First-principles data

CsNbI4Cl2 [C2] by DD-r2SCANH with spin-orbit coupling -> excess of the least direct gap over the band gap by DD-r2SCANH 0.07 eV
AgCuO2 [Pmmm] by GGA-PBE -> density 6.37 g/cm³, energy above competing phases -26 meV/atom, cohesive energy 3.44 eV/atom, states at Fermi level 0.51 per eV per atom
Na5InO4 [Cc] by r²SCAN -> density 3.26 g/cm³, cohesive energy 3.44 eV/atom
beta-dimolybdenum nitride by r²SCAN -> magnetic moment 0.00 μB per atom
Zn4BeTe5 [I-4] by r2SCAN+rVV10 -> formation energy -0.52 eV per atom
RbSb2O5F [Cm] by r2SCAN+rVV10 -> magnetic moment 0.00 μB per atom
MgNi2Ga2Bi [P-3m1] by r²SCAN -> magnetic moment 0.00 μB per atom
CsCrF4 [P-1] by r2SCAN+U -> magnetic moment 0.50 μB per atom